Calculated properties

compound  space group  system  theory  result  lab value
Li4NCl  R-3m  (10-10) plane strained biaxially by +3%  GGA-PBEsol  computed smallest direct gap 1.733 eV  -
SrPb4Se4S  Immm  -  HSE  computed smallest direct gap 1.409 eV  -
AgGa2S3Cl  Cm  -  DD-r2SCANH  computed smallest direct gap 3.136 eV  -
CsRbAs2O5  P1  -  HSE  computed smallest direct gap 5.593 eV  -
CsZnP  P-6m2  under uniaxial strain of -0.8% in the [1-100] direction  r2SCAN0+SOC  computed smallest direct gap 2.352 eV; energy relative to the unstrained cell 0.533 meV/atom; uniaxial stress, positive in tension -0.760 GPa  -
Ca4ZnSe5  R-3m  -  HSE  computed smallest direct gap 2.954 eV  -
Mg2GeO4 (magnesium orthogermanate)  Fd-3m  at p = 2.5 GPa  DD-RSH-CAM  computed smallest direct gap 7.360 eV  Mg2GeO4 (spinel, Fd-3m): optical gap 5.1 eV (film, spectroscopic ellipsometry)
SrS3 (strontium trisulfide)  Aea2  (001) plane strained biaxially by -2.4%  GGA-PBEsol  computed smallest direct gap 0.904 eV  -
C4H5F2NO2  P21/c  at p = 4.5 GPa  HSE06+D3(BJ)  computed smallest direct gap 7.242 eV; hole mass (harmonic mean over directions) 7.090 m_e  -
brownmillerite Sr2In2O5  Ima2  (100) plane strained biaxially by +0.8%  HSE  computed smallest direct gap 2.313 eV  -
C3H2F6O4S2  P21  at 4 GPa  r2SCAN+D3(BJ)  computed smallest direct gap 5.894 eV  -
Lu3CuO6  P-1  -  WC  computed smallest direct gap 0.756 eV  -